MEAM (force field) run on Mo1 Pt2 (Immm), (100) facet, 6.9 Å film finished: surface energy = 2.54 J/m²
DFT (PBEsol) run on Cu2 Pd5 Ti1 (I4/mmm), (100) facet, 7.9 Å film finished: surface energy = 1.96 J/m²
DFT (PBEsol) run on Co2 Ir1 (P-6m2), (11-20) facet, 3.9 Å film (remark: not the ground state) finished: surface energy = 2.99 J/m²
MACE-MPA-0 (machine-learned potential) run on trinickel aluminide (Ni₃Al) (Pmmn), (001) facet, 8.6 Å film finished: surface energy = 2.06 J/m²
HSE06 hybrid DFT run on barium iridate (BaIrO₃) (P6₃mc), (10-10) facet, 9.9 Å film (remark: doubtful: it includes the strain energy of another functional's geometry) finished: surface energy = 0.44 J/m²
DFT (PBEsol) run on La2NiGaSi2 (Imm2), (100) surface, 6.2 Å film finished: surface energy = 1.43 J/m²
PET-OMat-S (machine-learned potential) run on ScAgAs2 (P4/nmm), (101) surface, 10.7 Å film finished: surface energy = 0.96 J/m²
HISS run on Zr6PdTe2 (P-62m), (10-10) surface, 13.3 Å film (remark: doubtful: it includes the strain energy of another functional's geometry) finished: surface energy = 1.48 J/m²
r2SCAN meta-GGA run on CsSrCl3 (P4/mbm), (100) surface, 15.5 Å film finished: surface energy = 0.27 J/m²
r2SCAN meta-GGA run on Co1 Hf5 Zn4 (P4/mmm), (110) facet, 6.8 Å film finished: surface energy = 1.88 J/m²
PET-MAD-S 1.6 (machine-learned potential) run on Sc4Rh2Ga (R-3m), (0001) surface, 7.3 Å film finished: surface energy = 1.14 J/m²
DFT (PBEsol) run on Ba2 Ca3 Sr2 (P-1), (010) facet, 17.0 Å film finished: surface energy = 0.48 J/m²